Q: What does HSE06 give for RuAgF6 (R-3) (+1.2% uniaxial strain along [0001]) (remark: doubtful: the cell may not be fully relaxed)?
A: The mean transverse strain is -0.430 %.

Task: estimate the r²SCAN result for AlInZn4O7 (P6_3/mmc) (-2.4% [1-100] uniaxial strain).
Answer: mean transverse strain 0.820 %

Task: estimate the r²SCAN result for Ca5Au4Mg (P4/mmm) (+2.4% uniaxial strain along [001]).
Answer: mean transverse strain -0.785 %

Q: What does r²SCAN give for TiRuPt2Si5 (P3m1) (-0.75% uniaxial strain along [0001])?
A: The mean transverse strain is 0.273 %.

Task: estimate the PBEsol result for Ga5RuU (P4/mmm) (+2.4% [001] uniaxial strain).
Answer: mean transverse strain -0.866 %

Task: estimate the r²SCAN result for SnHgCu2Te4 (I-42m) (-2.4% [001] uniaxial strain).
Answer: mean transverse strain 0.939 %

Task: estimate the r²SCAN result for VRbBr3 (P6_3/mmc) (+0.75% [1-100] uniaxial strain).
Answer: mean transverse strain -0.151 %

Q: What does HSE06 give for ordered Ge0.75Sn0.25Se0.5Te0.5 (P4mm) (+0.8% [110] uniaxial strain)?
A: The mean transverse strain is -0.030 %.

Task: estimate the r²SCAN result for tetragonal rutile vanadium dioxide (-1.5% [110] uniaxial strain).
Answer: mean transverse strain 0.240 %

Task: estimate the r²SCAN result for Ti4FeRh (P4/mmm) (-1% uniaxial strain along [110]).
Answer: mean transverse strain 0.333 %

Q: What does PBEsol give for NiFeCo2S6 (R3) (+1.5% [0001] uniaxial strain)?
A: The mean transverse strain is -0.467 %.

Task: estimate the r²SCAN result for Pd9CuSn2 (P4/mmm) (+2% uniaxial strain along [110]).
Answer: mean transverse strain -0.788 %

Q: What does r²SCAN give for Tl3SeO4F (I4/mcm) (+1.2% [001] uniaxial strain)?
A: The mean transverse strain is -0.477 %.

Task: estimate the r²SCAN result for Pb2CdBeAs4 (I-4) (-1.2% [110] uniaxial strain).
Answer: mean transverse strain 0.315 %

Q: What does HSE06 give for BaSn2Te3 (P-3m1) (+1.2% uniaxial strain along [0001])?
A: The mean transverse strain is -0.433 %.

Task: estimate the r²SCAN result for Al2NiRu2 (I4mm) (-1.2% [001] uniaxial strain).
Answer: mean transverse strain 0.458 %

Q: What does PBEsol give for GaZnCo2Pt2Hf2 (P-4m2) (+0.75% [110] uniaxial strain)?
A: The mean transverse strain is -0.445 %.

Q: What does r²SCAN give for Ga3CuLa (I4mm) (+2% [110] uniaxial strain)?
A: The mean transverse strain is -0.479 %.

Q: What does r²SCAN give for MgBi2O6 (P42/mnm) (-1.5% uniaxial strain along [110])?
A: The mean transverse strain is 0.191 %.

Q: What does r²SCAN give for HfCe2O6 (P-3m1) (-1% [0001] uniaxial strain)?
A: The mean transverse strain is 0.358 %.

Q: What does r²SCAN give for Sn2Ge5Te7 (R-3m) (-1% [0001] uniaxial strain)?
A: The mean transverse strain is 0.345 %.

Q: What does HSE06 give for RbCdCl2Br (P4/mmm) (+2% uniaxial strain along [001])?
A: The mean transverse strain is -0.436 %.

Task: estimate the HSE06 result for tetragonal strontium hafnate (I4/mcm) (-1.5% [110] uniaxial strain).
Answer: mean transverse strain 0.265 %

Task: estimate the r²SCAN result for Ta5Mn4Ir (P4/mmm) (-1.2% uniaxial strain along [110]).
Answer: mean transverse strain 0.445 %